First-principles data

SbVS4 in P2/m, sheet, 1 layer
functional: LDA
computed band gap: 0.00 eV

WRu3(100) surface in #139, 9.5 Å thick film
functional: r2SCAN
work function: 4.72 eV

Cu4SiGeSe6 in #8
functional: rSCAN
remark: doubtful: it includes the strain energy of another functional's geometry
formation energy: -0.31 eV/atom

Mg2MnIBr5 in #8
functional: rVV10
magnetic moment: 0.56 μB/atom

ScAlN2 in Cm, neutral N vacancy (site 1 of 6), 36-atom cell
functional: r2SCAN
mean outward shift of the defect site's first shell of neighbours: 0.072 Å
largest shift of a host atom: 0.096 Å

lithium niobite (LiNbO2), silver on the niobium site, 1 of 8 replaced
functional: r²SCAN+rVV10
net spin moment of the cell: 2 μB
largest spin moment on one atom: 0.276 μB

FeGa3 in P42/mnm, Mg substituting for Ga (3-fold site), 1 in 24
functional: r2SCAN
remark: doubtful
lattice constant a: 6.189 Å
lattice constant c: 6.577 Å
mean distance from the doped site to its 3 nearest neighbours: 2.548 Å
change in volume per atom: 1.387 %

Ba4Au3 in R-3m
functional: PET-OMat-S (machine-learned potential)
elastic constant C44: 11.55 GPa
Poisson's ratio (Hill average): 0.340
longitudinal speed of sound in a polycrystal: 2.181 km/s
transverse speed of sound in a polycrystal: 1.073 km/s
elastic Debye temperature: 107.0 K